Computed values

Within PET-OMat-S (machine-learned potential), LuCu2Si (Cmcm) (+1% biaxial strain in the (100) plane) is found to have an atomic volume of 16 A^3/atom.